SrCu2O2 in I41/amd, compare: mixture
functional: LDA
computed LDA band gap: 1.69 eV
experiment: band gap 3.3 eV (298 K)

ZnAlPS in R3m, compare: mixture
functional: LDA
computed LDA band gap: 1.96 eV

CsCl-type cesium auride in Pm-3m, compare: structure
functional: LDA
computed LDA band gap: 0.68 eV
experiment: optical gap 2.6 eV (CsCl type, 298 K)